Computed values

At the DFT-PBEsol level, RuW₃O₈ (Immm) shows a formation energy from the elements of -1.81 eV per atom.
According to DFT-HSE06, V₅Ag (Cmmm) (remark: doubtful: it includes the strain energy of another functional's geometry) has a formation energy from the elements of 0.16 eV per atom.
According to DFT-PBEsol, HfPt2Au (P4/mmm) has a formation energy from the elements of -0.70 eV per atom.
According to DFT-PBEsol, MgPt₂In (P4/mmm) has a formation energy from the elements of -0.67 eV per atom.
According to DFT-HSE06, Nb₃Mo₃RuIr (Pmm2) has a formation energy from the elements of -0.22 eV per atom.
According to DFT-r2SCAN, Al₄N₃P (Pm) has a formation energy from the elements of -1.20 eV per atom.
At the r2SCAN+D3(BJ) level, ordered SeIBr₀.₇₅Cl₀.₂₅ (P1) shows a formation energy from the elements of -0.27 eV per atom.
According to PET-MAD-S 1.6 (machine-learned potential), TaMoGe₂Si₂ (Amm2) has a formation energy from the elements of -0.20 eV per atom.
According to DFT-PBEsol, tantalum oxytriiodide (C2/m) (remark: doubtful: it includes the strain energy of another functional's geometry) has a formation energy from the elements of -1.39 eV per atom.
At the DFT-r2SCAN level, Nb5Pt (Cmmm) shows a formation energy from the elements of -0.27 eV per atom.
At the DFT-HSE06 level, Hf₂V₂CN₃ (Pmm2) (remark: doubtful: it includes the strain energy of another functional's geometry) shows a formation energy from the elements of -1.38 eV per atom.
At the DFT-PBEsol level, LISe (R3̄m) shows a formation energy from the elements of -0.81 eV per atom.